Computed values

Ir-Co compound IrCo (space group No. 187), (11-20)-oriented surface, 5.3 Å slab
functional: PBEsol+SOC
density of states N(E) averaged over approximately EF ± 0.2 eV: 1.445 states/eV per atom
largest local spin magnetic moment μ_spin: 1.822 Bohr magnetons
maximum on-site orbital magnetic moment (absolute value): 0.135 Bohr magnetons

U2SbN2 (space group I4/mmm), (100) surface, 5.7 Å film
functional: r2SCAN meta-GGA
density of states N(E) averaged over approximately EF ± 0.2 eV: 0.533 states/eV per atom
spin polarization near the Fermi level: 86.66 %
largest local spin magnetic moment μ_spin: 1.995 Bohr magnetons

nickel zinc nitride (Ni6Zn2N) (space group No. 225)
functional: r2SCAN+rVV10
density of states N(E) averaged over approximately EF ± 0.2 eV: 0.642 states/eV per atom

Zr-In-Sn compound ZrInSn2 (space group No. 123), (110)-oriented surface, 10.9 Å slab
functional: LDA (VWN)
density of states N(E) averaged over approximately EF ± 0.2 eV: 0.607 states/eV per atom

Nb-W-Mo compound NbW2Mo, (010)-oriented film, approximately 9 Å thick, indexed in the ordered unit cell, with V on the outermost Mo sites
functional: r2SCAN meta-GGA
density of states N(E) averaged over approximately EF ± 0.2 eV: 0.718 states/eV per atom

AlSn4, (001) film, about 13 Å thick, with Ge for the outermost Sn
functional: r2SCAN meta-GGA
density of states N(E) averaged over approximately EF ± 0.2 eV: 0.455 states/eV per atom

(10-10)-oriented CGaTi2 MAX phase surface, 7.9 Å slab
functional: HSE06 hybrid DFT
remark: doubtful
density of states N(E) averaged over approximately EF ± 0.2 eV: 0.436 states/eV per atom

Ta2Rh2In, (001) film, about 8 Å thick (on the ordered crystal's own axes), with Nb for the outermost Ta
functional: DFT-LDA
density of states N(E) averaged over approximately EF ± 0.2 eV: 1.003 states/eV per atom

Hf-Fe-Pd compound Hf5Fe4Pd (space group No. 123)
functional: HSE06 hybrid DFT
density of states N(E) averaged over approximately EF ± 0.2 eV: 0.191 states/eV per atom

Ta-Co compound Ta4Co5, (100)-oriented film, t_film ≈ 12 Å, surface ∥ parent {110}_cubic, outermost Co → Rh
functional: v2-sregTM
density of states N(E) averaged over approximately EF ± 0.2 eV: 0.781 states/eV per atom

Ti-Ta-W compound TiTa6W5 (space group No. 71), (001)-oriented surface, 13.6 Å slab
functional: DFT (PBEsol)
density of states N(E) averaged over approximately EF ± 0.2 eV: 0.988 states/eV per atom

Co2PdSi2 (space group P4/mbm), (100) surface, 6.6 Å film
functional: vdW-DF-C09
density of states N(E) averaged over approximately EF ± 0.2 eV: 0.740 states/eV per atom
spin polarization near the Fermi level: -14.65 %
largest local spin magnetic moment μ_spin: 0.729 Bohr magnetons

Zr-Pt-Zn-In compound ZrPtZnIn (space group No. 216)
functional: r2SCAN meta-GGA
density of states N(E) averaged over approximately EF ± 0.2 eV: 0.385 states/eV per atom
mean Fermi velocity ⟨vF⟩: 5.854 10⁵ m/s

manganese cobalt germanide (Mn6Co5Ge) (space group No. 65), (010)-oriented surface, 12.1 Å slab
functional: r2SCAN meta-GGA
density of states N(E) averaged over approximately EF ± 0.2 eV: 0.470 states/eV per atom
spin polarization near the Fermi level: -6.50 %
largest local spin magnetic moment μ_spin: 3.770 Bohr magnetons

Fe-Pt-Ni compound FePt4Ni4 (space group No. 139)
functional: HSE06 hybrid DFT
density of states N(E) averaged over approximately EF ± 0.2 eV: 0.334 states/eV per atom
spin polarization near the Fermi level: -42.90 %
largest local spin magnetic moment μ_spin: 3.643 Bohr magnetons

Ti-Rh compound TiRh8 (space group No. 139), (110)-oriented surface, 5.7 Å slab
functional: N12
density of states N(E) averaged over approximately EF ± 0.2 eV: 1.511 states/eV per atom

Mn-Fe-Ni compound MnFe4Ni (space group No. 38), (010)-oriented surface, 7.1 Å slab
functional: r2SCAN meta-GGA
density of states N(E) averaged over approximately EF ± 0.2 eV: 0.668 states/eV per atom
spin polarization near the Fermi level: -54.75 %
largest local spin magnetic moment μ_spin: 4.143 Bohr magnetons

(110)-oriented AsNV3 surface (space group No. 63), 11.7 Å slab
functional: HSEsol
remark: doubtful: the cells may differ in a second way, such as a distortion that only some of them made, so their differences needn't come from the stated change
density of states N(E) averaged over approximately EF ± 0.2 eV: 0.381 states/eV per atom

V-W compound V2W, (10-10)-oriented film, t_film ≈ 11 Å, surface ∥ parent {211}_cubic, outermost V → Cr
functional: HSE06 hybrid DFT
density of states N(E) averaged over approximately EF ± 0.2 eV: 0.781 states/eV per atom

titanium iridium silicide (Ti2IrSi2) (space group No. 12)
functional: r2SCAN+SOC
density of states N(E) averaged over approximately EF ± 0.2 eV: 0.625 states/eV per atom

magnesium yttrium selenide (MgY2Se3) (space group No. 139), (110)-oriented surface, 11.2 Å slab
functional: HSE12s
density of states N(E) averaged over approximately EF ± 0.2 eV: 0.347 states/eV per atom

Ta-Fe-Co compound Ta4FeCo (space group No. 97), (100)-oriented surface, 6.0 Å slab
functional: HISS
remark: doubtful: the k-mesh, or the interpolation on it, may be too coarse
density of states N(E) averaged over approximately EF ± 0.2 eV: 0.621 states/eV per atom

Mo-Ni-Au compound MoNiAu2 (space group No. 99), (110)-oriented surface, 5.8 Å slab
functional: r2SCAN+rVV10
density of states N(E) averaged over approximately EF ± 0.2 eV: 0.940 states/eV per atom

Fe-Pd compound FePd3 (space group No. 166), (11-20)-oriented surface, 5.4 Å slab
functional: DFT-LDA
density of states N(E) averaged over approximately EF ± 0.2 eV: 1.189 states/eV per atom
spin polarization near the Fermi level: -30.73 %
largest local spin magnetic moment μ_spin: 3.272 Bohr magnetons